Within PBEsol+DMFT, monoclinic Hf5FeSb2 [C2/c] is found to have a largest paramagnetic-state d-shell local moment at long times of 0.361 μB and a largest instantaneous d-shell magnetic moment of 1.794 μB.
A Rh-on-Ge substitution (Rh_Ge) in hexagonal Mn3Ge [P6_3/mmc] (1-in-6 replacement) was studied in PBEsol+DMFT, where its largest paramagnetic-state d-shell local moment at long times equals 3.483 μB and its largest instantaneous d-shell magnetic moment equals 3.656 μB.
Within PBEsol+DMFT, a Cl-on-Br substitution (Cl_Br) (site 1 of 3) in monoclinic MoBr4 (molybdenum(IV) bromide) [C2/m] (1-in-24 replacement) (remark: doubtful: the cells may differ in a second way, such as a distortion that only some of them made, so their differences needn't come from the stated change) is found to have a largest paramagnetic-state d-shell local moment at long times of 0.883 μB and a largest instantaneous d-shell magnetic moment of 1.905 μB.
tetragonal SrPd2P4 [I4/mmm] was studied in PBEsol+DMFT, where its largest paramagnetic-state d-shell local moment at long times equals 0.019 μB, its largest instantaneous d-shell magnetic moment equals 0.717 μB and its effective mass enhancement equals 1.017.
a tetragonal FeAlGe(001) slab [P4/nmm] (10.9 Å slab) was studied in PBEsol+DMFT, where its largest paramagnetic-state d-shell local moment at long times equals 0.190 μB, its largest instantaneous d-shell magnetic moment equals 1.641 μB and its effective mass enhancement equals 1.226.
Fe3Co3Ni [Fmm2] was studied in PBEsol+DMFT, where its largest paramagnetic-state d-shell local moment at long times equals 2.082 μB and its largest instantaneous d-shell magnetic moment equals 2.526 μB.
Within PBEsol+DMFT, a Ge-on-Ir substitution (Ge_Ir) in A15 Nb3Ir (1-in-8 replacement) is found to have a largest paramagnetic-state d-shell local moment at long times of 0.081 μB and a largest instantaneous d-shell magnetic moment of 1.729 μB.
Al substituting for Ti in rock-salt TiN [Fm-3m] (1 in 16) was studied in PBEsol+DMFT, where its largest paramagnetic-state d-shell local moment at long times equals 0.102 μB and its largest instantaneous d-shell magnetic moment equals 1.444 μB.